Simulation summary

At the PBEsol on HSE06 geometries level, C on O's site next to W on Hf's site in monoclinic HfO2 in P21/c (charge -2, spin 1, on the O site with 4 Hf at a mean 2.20 Å, about C1 symmetry, nucleus: Hf with 6 O at 2.06 to 2.28 Å and 1 C at 2.17 Å, 3.24 Å from the atom with the most spin) shows a ∫(ρ↑ − ρ↓) dV over the atom's Voronoi cell of 0.048 electrons.
At the r2SCAN level, Al on Si's site at the C core of the 30° Shockley partial in SiC in F-43m (Burgers vector 1/6⟨112⟩, line along ⟨110⟩, glide plane (111), core structure: glide set, with its core atoms paired along the line, one defect per 12.3 Å of line) (remark: this method missed its lab check in Si) shows a segregation energy to the dislocation with EF at VBM + 0.49 eV, sign chosen so that positive means attraction of 0.41 eV and a segregation energy to the dislocation with EF at VBM + 1.72 eV, sign chosen so that positive means attraction of 0.41 eV.
According to HSE06, O-site N (NO) in anatase titania in I4₁/amd (μ_tot(q = +4) = 1 μB, μ_tot(q = +3) = 2 μB, q = +4 in a metastable atomic configuration) (remark: it has rearranged away from the named sites; one charge is never the lowest (negative U)) has a transition level ε(+4/+3) measured from the VBM of 2.36 eV and a transition level ε(+4/+3) measured down from the CBM of 1.31 eV.
According to optB88-vdW//rev-vdW-DF2, (CH₃)₂NNH₂ on the COD-covered Ru(0001) surface (1.3 COD nm⁻²) (1.59 nm² cell, cod: 1,5-cyclooctadiene) (remark: the same calculation in rev-vdW-DF2 missed its lab check on clean surfaces; the clean surface's cell may differ in width) has a change in adsorbate binding energy from the clean surface (positive = weakened, negative = strengthened) of 0.34 eV.
According to HISS + one-dimensional multiphonon theory with HSE06 coupling, Si-site Sn complexed with Si-site P (SnSi–PSi) in α-quartz silicon dioxide (μ_tot(q = 0) = 1 μB, μ_tot(q = -1) = 0 μB, q = -1 in a metastable atomic configuration) (remark: such values missed their lab check badly, and real capture can be far faster) has a direct non-radiative multiphonon capture cross-section for electrons at 300 K, defect initially in charge state 0 of 1.6e-16 cm².
According to HSE06, Ge on C's site next to interstitial C in C in Fd-3m (charge -1, spin 1/2, about Cs symmetry, nucleus: C with 4 C at 1.44 to 1.58 Å, 2.22 Å from the atom with the most spin, mean of 2 alike) has an A(¹³C) principal value (smallest in magnitude) of 62.1 MHz, a ¹³C hyperfine principal value A2 (intermediate in magnitude) of 63.3 MHz, a largest-magnitude principal value of the ¹³C hyperfine tensor of 78.7 MHz and a core spin-polarisation contribution to the ¹³C Fermi contact term of -3.77 MHz.
According to r2SCAN, interstitial B (Bᵢ) in CuAu-ordered AlGaAs₂ (ordered alloy) has a boron Bader net charge at a total defect charge of 0 of -0.58 e.
At the r2SCAN level, the bound vacancy–hydrogen pair in tantalum metal (Ta) in P4₂/mnm (most stable of the nonequivalent Ta vacancy sites) (remark: not checked against measurements) shows a common logarithm of the vacancy content per matrix atom that puts half of the H in H–vacancy complexes at 100 °C of -4.5, a common logarithm of the vacancy content per matrix atom that puts half of the H in H–vacancy complexes at 400 °C of -2.7 and a common logarithm of the vacancy content per matrix atom that puts half of the H in H–vacancy complexes at 800 °C of -1.9.
At the PBEsol ΔSCF on r²SCAN+rVV10 geometries level, a Cl atom (bonded to Si, and to Zn of the surface) of intact adsorbed SiMe3Cl on wurtzite ZnO(101̄0) face after fluorination to 11.9 F atoms per nm² (surface concentration Γ = 0.75 nm⁻²) (remark: not checked against measurements; the surface is metastable, as it has a lower form; at best metastable, as a reacted form is lower; a bond of the surface opens) shows a Cl 2p3/2 binding energy shift relative to Cl bonded to Si in gas-phase trimethylchlorosilane of 1.22 eV.
At the ωB97X-D3(BJ) level, gaseous MnCp(CO)(N2)⁻ (doublet, anion of: carbonyl(cyclopentadienyl)(dinitrogen)manganese) shows a sum of Hirshfeld spin populations on C and O of the carbonyl ligand of -0.25 and a Hirshfeld spin population on the dinitrogen ligand of -0.33.
According to TASK, a Si dangling bond (backed by three C) with added S near the interface of nitrided SiO2 on the polar faces of 4H-SiC (depth 0.7 Å into 4H-SiC measured from interface 1, the (0001) Si face of 4H-SiC facing nitrided SiO₂) (remark: one site in one model; shallow levels aren't counted; a lower structure may be missing; its depth differs with its charge) has a lowest-formation-energy charge state with the Fermi level at the valence band edge of 4H-SiC of 0.00 e and a defect charge state with the Fermi level at the conduction band edge of 4H-SiC of -1 e.
According to r²SCAN+rVV10, one B adatom on a bare (010)-oriented NiSi surface (Pnma cell with its shortest axis along b) (remark: this method missed its lab check on barriers; it lies within the top layers, so is no ordinary adatom; probably depends on the cell's size; the thin slab distorts; the surface is metastable, as it has a lower form) has an adatom migration barrier for hopping in the second most favourable direction of 1.265 eV.
According to LDA, the PtSSe-on-SnS₂ bilayer, AbC AbC stacked, with the PtSSe layer ordered S-Pt-Se upward (site order bottom to top, uppercase = anion, coherently strained layers) (remark: not checked against measurements) has an interlayer spacing d (between the facing atomic planes) of 2.466 Å, a dipole potential step (upper vacuum relative to lower vacuum) of 478.4 mV, an in-plane rigid-layer mode frequency of 29.6 1/cm and an ω_LBM (rigid layers) of 31.5 1/cm.
At the PBE0-D3(BJ)/SMD//B3LYP-D4 with 12 explicit outer waters level, the aqueous equilibrium [Co(C2H4NO2)(H2O)4]²⁺ + C2H4NO2⁻ ⇌ [Co(C2H4NO2)2(H2O)2]⁺ + 2 H2O (ligand, in any protonation state: glycinate) (remark: the same calculation in ωB97M-V/SMD missed its lab check; the method's mean absolute error on like measurements is 3.3 log units) shows a log10 of the complex formation constant at 25 °C of 13.9.
According to r²SCAN+rVV10, a freestanding AlN thin film with (0001) orientation and 6 cation layers derived from the wurtzite structure (P63mc) (2×2 cell, with 1 × (F⁻ added on the positive face and H⁺ added on the negative face) per 33 Å² cell, faces named by its polarization as cut) (remark: not checked against measurements; the film left that phase as it relaxed, and what it became depends on the search; sensitive to the arrangement of H) has a vacuum-level shift on going from the negatively to the positively polarised face of 3.83 eV.
According to r²SCAN+rVV10//rev-vdW-DF2, H₂O₂* → OOH* + H* on Rh(111) with 2.5 Me-amd per nm² (1.57 nm² cell, Me-amd: N,N'-dimethylacetamidinate) (remark: the same calculation in rev-vdW-DF2 missed its lab check on clean surfaces' barriers; the slab's lower magnetic state isn't used; a reactant or product has no intact minimum; the clean surface's value is doubtful; the clean surface's cell may differ in width) has an ETS(covered) − ETS(clean), both relative to the gas phase of -0.11 eV.
At the PBE0-D3(BJ)//ωB97X-D3(BJ) level, the gas-phase protolysis Ti(CH3)Cl3 + HI → TiCl3I + CH4 (remark: the same calculation in ωB97M-V missed its lab check on transition metals' reaction enthalpies) shows a ΔHr(T = 298 K) of -149.2 kJ mol⁻¹.
According to LAK on r²SCAN geometries, an In atom (bonded to 6 O at 2.13 to 2.27 Å) in a-InGaZnO (In:Ga:Zn = 2:3:1) (defect-free quenched configuration #5) (remark: such values missed their lab check, which had only other elements; a learned potential made the glass) has a QCC C_Q for In-115 of -90 MHz.
At the r²SCAN+rVV10 level, the W/o-Hf₀.₅Zr₀.₅O₂/W stack in short circuit ((001)-oriented Pca2_1 film, (110)-oriented metal) (8 cation layers thick, ordered cation sublattice, bcc W matched to the film's in-plane cell, single-domain model with abrupt interfaces, polarization taken relative to cubic fluorite, Pt-substituted first electrode plane at the top interface, polarization pointing toward that interface) (remark: the same calculation in HSE06 missed its lab check; an electrode reconstructed) shows an electron barrier Φe at the interface with negative bound polarization charge of 1.75 eV, a φBn at the interface where P points from the film into the electrode of 3.15 eV, a hole barrier Φh at the interface with negative bound polarization charge of 2.91 eV and a p-type SBH (polarization into the interface) of 1.52 eV.
At the RPBE level, diffusion of the pair of substitutional Sb and a vacancy on Si sites along the (114)[1-10] symmetric tilt grain boundary in C11b MoSi2 (remark: not checked against measurements) shows a migration barrier Em, [11̄0] direction of 3.24 eV, a migration barrier Em, [221̄] direction of 4.04 eV, a lowest activation energy for migration along the boundary minus that in the bulk of 2.36 eV and a migration barrier in the easiest direction minus the bulk's, plus the segregation energy of -0.73 eV.
According to HSE06 ΔSCF on r²SCAN+rVV10 geometries, a C atom (bonded to 3 H and Si; one of 3 alike) of intact adsorbed SiHMe3 on bare m-ZrO₂(1̄11) surface (surface concentration Γ = 0.75 nm⁻²) (remark: its lab check passed, but had no case like this; at best metastable, as a reacted form is lower) has a C 1s BE (vs. E_vac of the adsorbate-free surface, one-point calibration to experiment) of 289.73 eV.
According to r²SCAN+rVV10, a capacitor at V = 0 (film: wurtzite ZnO (0001), both electrodes: HfN (111) with Hf termination) (B1-phase HfN strained in plane to the film's lattice parameters, 8 cation layers in the film, monodomain) (remark: not checked against measurements; an interface reacted; sensitive to the k-mesh; a band edge is near the Fermi level in r2SCAN+rVV10, so carriers may spill into the film) has an Ez in the film (+z along the out-of-plane polarization) of -0.9 MV/cm.
At the RPBE on rescaled rev-vdW-DF2 geometries level, one Zr atom filling a single Ti vacancy 5.1 Å beneath the Si/Ti-terminated (0001) facet of Ti₅Si₃ (remark: the same calculation in rev-vdW-DF2 missed its lab check on pure metals) shows an energy to replace one titanium atom with zirconium using the elemental solids as reservoirs of -0.11 eV.
At the rev-vdW-DF2 level, the reaction Al(EtCp)(CH3)2* → Al(CH3)2* + (EtCp)* on Al/Ru-terminated RuAl(110) (remark: this method missed its lab check; an adsorbate's ring lies on the surface, and has nearly left its metal; further bonds break past the saddle) shows a reaction barrier measured from the adsorbed reactant of 0.12 eV.